At the r²SCAN+rVV10 with HSE06 band edges level, oxygen on the selenium site in zinc-blende MgSe shows an ε(0/+) − E_v of 0.32 eV and an E_c − ε(0/+) of 3.34 eV.
According to DD-RSH-CAM, a mercury-on-cadmium antisite defect in HgCd2O3 (#166) has an ε(0/+) − E_v of 0.72 eV and an E_c − ε(0/+) of 1.27 eV.
According to r²SCAN with HSE06 band edges, interstitial H in Ba2YTaO6 (Fm-3m) (remark: The perfect crystal gains by a distortion that a defect or a carrier set off in another calculation, so it is probably unstable at 0 K, and these numbers are for the undistorted form) has an ε(-/+) − E_v of 3.88 eV and an E_c − ε(-/+) of 1.08 eV.
At the HSE level, W on V's site in VO(PO4) (P4/n) (remark: further charges may be stable) shows an ε(0/+) − E_v of 1.72 eV and an E_c − ε(0/+) of 1.39 eV.
According to r²SCAN with HSE06 band edges, a bismuth interstitial in chekhovichite (Bi2Te2O5(TeO3)2) (remark: further charges may be stable) has an ε(4+/5+) − E_v of 0.85 eV, an E_c − ε(4+/5+) of 3.22 eV, an ε(3+/4+) − E_v of 0.95 eV, an E_c − ε(3+/4+) of 3.11 eV, an ε(+/3+) − E_v of 2.22 eV and an E_c − ε(+/3+) of 1.85 eV.
At the HSE level, Li on Ca's site in Ca2ZnN2 (I4/mmm) shows an ε(-/0) − E_v of 0.07 eV and an E_c − ε(-/0) of 1.57 eV.
According to HSE, nitrogen on the germanium site in Ge3Si13 (#1) (position 1a, x/a = 0, y/b = 0, z/c = 0) has an ε(0/+) − E_v of 0.15 eV, an E_c − ε(0/+) of 0.95 eV, an ε(-/0) − E_v of 0.85 eV and an E_c − ε(-/0) of 0.25 eV.
According to HSE, aluminum on the zinc site in ZnP2S6 (#15) has an ε(-/+) − E_v of 1.78 eV and an E_c − ε(-/+) of 1.27 eV.
According to r²SCAN with HSE06 band edges, cobalt on the germanium site in GeS2 (#122) has an ε(3-/2-) − E_v of 3.39 eV and an E_c − ε(3-/2-) of 0.31 eV.
According to HSE, a vacant nitrogen site complexed with carbon on the nitrogen site in sinoite (Si2N2O) (remark: C_N–v_N can rearrange into a lower defect) has an ε(2+/3+) − E_v of 0.39 eV, an E_c − ε(2+/3+) of 6.22 eV, an ε(2-/-) − E_v of 4.46 eV and an E_c − ε(2-/-) of 2.14 eV.
At the HSE level, tin on the arsenic site in β-LiAsSe2 shows an ε(-/0) − E_v of 0.75 eV and an E_c − ε(-/0) of 0.53 eV.
At the HSE level, zirconium on the lanthanum site complexed with silicon on the lanthanum site in hexagonal La2O3 (#164) (remark: the host may rearrange around Si_La–Zr_La(0); the host may rearrange around Si_La–Zr_La(-2)) shows an ε(2-/0) − E_v of 4.76 eV and an E_c − ε(2-/0) of 0.55 eV.